{"compound": "hafnium nickel boride (HfNi2B2)", "space_group": "I4/mmm, No. 139", "system": "neutral nickel-on-boron antisite defect, supercell of 25 atoms", "method": "DFT (PBEsol)", "density of states within about 0.4 eV of the Fermi level [states/eV per atom]": 0.577}
{"compound": "BaAg2Al", "system": "(11-20) film, about 11 Å thick (on the ordered crystal's own axes)", "method": "hybrid DFT (HSE06)", "density of states within about 0.2 eV of the Fermi level [states/eV per atom]": 0.637}